Calculated properties

r²SCAN run on silver iron sulfide AgFeS2 (R3m, no. 160) finished: net magnetization = 0.00 μ_B/atom
r²SCAN+rVV10 run on platinum tin sulfide PtSnS (R3, no. 146) finished: net magnetization = 0.00 μ_B/atom
a study of an altermagnet's splitting in HSE06 (with r²SCAN's k-mesh correction) run on rubidium iron fluoride RbFeF3 (I4/mcm, no. 140) (remark: from a coarse k-mesh) finished: average altermagnetic spin splitting (HSE06) = 0.012 eV
HSE06 run on AcOF (R-3m) finished: calculated direct gap Eg^dir = 5.88 eV
r²SCAN run on cesium silver chloride CsAgCl2 (P4/mmm, no. 123) finished: formation energy = -1.38 eV per atom
r²SCAN run on manganese niobium nitride Mn2NbN3 (Cmc21, no. 36) finished: cell volume per atom = 12.9 A^3/atom
r²SCAN+U run on Mn7O6F2 (Cm) finished: largest atomic magnetic moment = 4.24 Bohr magnetons, net magnetization = 0.33 T
r²SCAN+D4 run on LiTeOF5 (C2/m, no. 12) finished: net magnetization = 0.00 μ_B/atom